DFT results

DFT-r2SCAN gives Ni at the Al Σ3 (112)[1-10] symmetric tilt GB (fcc) (one solute atom per 0.78 nm²) (remark: this method missed its lab check; may depend on the cell's size) a segregation energy at the most stable site, relative to a substitutional site in bulk Al (negative = favorable segregation) of -0.65 eV.